Computed values

When GeI3 [R-3] is calculated with r2SCAN+rVV10, the ΔH_f is -0.11 eV/atom.

When Th2ReTe [P6_3/mmc] is calculated with DFT (PBE), the ΔH_f is -0.43 eV/atom.